Computed values

Formula & Space group & Case & Method & Result \\
\hline
CoMnPd & P3m1 & - & GGA-PBE & ρ 8.987 g/cm3; average nearest-neighbor distance 2.537 Å; cell parameter a 2.749 Å; c 6.219 Å; mean distance between the manganese site and the 12 closest atoms 2.662 Å \\
Cs2RbF3 & I4/mmm & +2.4% biaxial strain in the (110) plane & GGA-PBE & cell parameter a 4.273 Å; c 18.43 Å; ρ 4.033 g/cm3; average nearest-neighbor distance 2.943 Å; shortest Rb nearest-neighbour distance 2.920 Å; longest center-to-vertex distance in the Rb coordination polyhedron 3.078 Å \\